Calculated properties

Formula  Symmetry  System  Functional  Remark  Result
Ni-Al compound Ni5Al3  #65  O at a vacancy of Ni near Ni on Al's site, replacing one 4j Al atom, with the a axis shorter than b  r2SCAN  probably only metastable against splitting into two defects  relaxation volume (192-site supercell) 0.4 Å³; distance from the defect atom to the nearest Al atom 1.83 Å; Bader charge of the O defect atom -1.75 e
gaseous Ir(C2H5)Cl3I  -  -  ωB97M-V//ωB97X-D3(BJ)  strong spin-orbit coupling is left out  energy of the triplet relative to the singlet 12.1 kJ/mol
unsupported 5-cation-layer Hf0.5Zr0.5O2 (211) slab cleaved from the antipolar Pbca phase  -  indexed on a 10.0 × 5.2 × 5.1 Å cell, Hf and Zr in alternate planes, with 4 H2O taken up on each face per 90 Å² cell  r2SCAN+rVV10  not checked against measurements; sensitive to the arrangement of H  magnitude of the difference between its faces' vacuum levels 0.44 eV
yttrium-doped HfO2 in the polar Pca2_1 phase, Y on 12.5% of cation sites with compensating V_O on 3.12% of O sites  -  (001) film at -2% biaxial strain, one quasi-random Hf28Y4O62 cell, uniform polarization reversal with oxygen crossing the cation planes, through Pbcm  HSE06 on r2SCAN+rVV10 geometries  -  computed band gap (at the transition state) 4.46 eV
amorphous gallium-zinc oxide (2:1 Ga:Zn)  -  O atom (bonded to 2 Ga and 1 Zn at 1.82 to 1.99 Å) (the higher in coupling of 2 such), defect-free, quenched sample 6  r2SCAN with semicore states  such values missed their lab check; a learned potential made the glass  quadrupole coupling C_Q of ¹⁷O 5.52 MHz
W substituting for Ga, with F added, near the a-HfO2/a-InGaZnO4 interface  -  2.8 Å into the amorphous InGaZnO4 from interface 1  HISS  one site in one model; not checked against measurements  binding energy (positive if bound) relative to a free F atom (charge +1 before and after) 4.17 eV; binding energy (positive if bound) relative to a free F atom (Fermi level at the CBM of amorphous InGaZnO4) 4.17 eV
a shorted capacitor of polar (Pca21) ZrO2 (111) between Ag(111) electrodes  -  6 cation planes thick, fcc Ag strained to fit the film, abrupt single-domain model, polarization counted from cubic fluorite  PBEsol on r2SCAN+rVV10 geometries  not checked against measurements; the electrode is strained by up to 6.2%  out-of-plane electric field in the film (negative if it opposes the polarization) -3.2 MV/cm
polar o-ZrO2 co-doped on the cation sublattice with Ge (6.25%) and Ti (6.25%)  -  stress-free, one quasi-random Zr28Ge2Ti2O64 cell, single domain, axis 1 the long one and 3 along the polarization as counted from fluorite  PBEsol  not checked against measurements; uncertain, as one strain is very soft  piezoelectric constant d33 -3.9 pm/V; piezoelectric constant d31 -17.1 pm/V; piezoelectric constant d32 -5.0 pm/V; piezoelectric constant d15 -10.9 pm/V; piezoelectric constant d24 13.1 pm/V
Ru substituting for Al at the Σ11 (113)[1-10] symmetric tilt grain boundary in L12 Al3Sc  -  one solute atom per 1.11 nm²  RPBE  not checked against measurements  segregation energy from a substitutional site in bulk Al3Sc (negative if bound) (most stable site) 0.17 eV
F_i defect in amorphous In-Ga-Zn oxide, cation ratio In:Ga:Zn = 4:2:3  -  -  HSE06  a learned potential made the glass; not checked against measurements; a lower hop is often missed; one hop doesn't show how mobile it is  standard deviation over sites of the lowest single-hop barrier (charge -1, F moves to another place) 0.59 eV
H_i near the a-HfO2/a-SiO2 interface  -  4.0 Å into the amorphous HfO2 from interface 1, bonded to 1 O at charge +2, bonded to 3 Hf at charge -1  r2SCAN  one site in one model; a metastable level in HSE06; the H stays a proton, with its electrons on the stack's own atoms; its depth differs with its charge; the same calculation in HSE06 missed its lab check  transition level above valence band of amorphous HfO2 (0/-1) 1.43 eV
ScAl7N8  Cm  Mn on Sc's site, an ordered alloy  DD-RSH-CAM  this method missed its lab check  lowest stable charge -1 e
amorphous In2O3  -  In atom (bonded to 5 O; to 6 O without the defect; 2.31 Å from the defect) at an O vacancy (charge +2; the missing O was bonded to 3 In; nearest metals In at 2.3 Å, In at 2.4 Å, In at 3.3 Å, In at 3.4 Å and In at 4.0 Å)  HSE06 on r2SCAN geometries  such values missed their lab check, which had only other elements; a learned potential made the glass; includes a lasting rearrangement of the glass; the sign means little, as η is near 1  quadrupole coupling C_Q of ¹¹⁵In 228 MHz
w-AlN  -  Ca_{Al}-Ca_{Al} complex, charge -1, spin 1/2, about Cs symmetry, nucleus: Al with 4 N at 1.84 to 1.91 Å, 2.99 Å from the atom with the most spin  PBEsol on HSE06 geometries  -  quadrupole coupling eQVzz/h of ²⁷Al -3.88 MHz; net spin on the atom (in its Voronoi cell) -0.001 electrons
hydroxylated β-Ga2O3(010), with 5.8 terminal OH and 5.8 bridging OH per nm²  -  surface Ga atom (bonded to 4 O, and to 2 O of the adsorbate; 1.9 Å below the adsorbate-free surface's top heavy atom) beside the adsorbed product of the step OH* + AcOH → OAc* + H2O, coverage 0.73 per nm²  HSE06 ΔSCF on r2SCAN+rVV10 geometries  its lab check passed, but had no case like this; its calibration, in a metal, may not carry over; the product may have lower forms  core-level Ga 2p3/2 binding energy (from the vacuum level of the adsorbate-free surface, calibrated to one measured line) 1122.74 eV
amorphous In-Ga oxide (In:Ga = 1:5)  -  Ga atom (with a share of the trapped electrons; neighbours O at 1.93, 1.97 and 2.00 Å; nearest metal Ga at 3.08 Å; 2.16 Å from the defect) at interstitial H (charge -1; as a hydroxyl; nearest metals Ga at 2.2 Å, Ga at 2.3 Å, In at 2.7 Å, Ga at 3.3 Å and Ga at 3.6 Å)  r2SCAN  not checked against measurements; a learned potential made the glass; the structure isn't a minimum in HSE06; it may ionize in a larger cell; metals trap two of the electrons, and in HSE06 such forms are almost never as stable as charge +1; without the cell's charged background, about 0.2 eV higher per unit of positive charge; with the core hole its sign may differ  initial-state Ga 1s binding-energy shift (relative to its element's mean in the defect-free film) -0.73 eV; initial-state Ga 1s binding-energy shift (relative to the same atom without the defect) -0.28 eV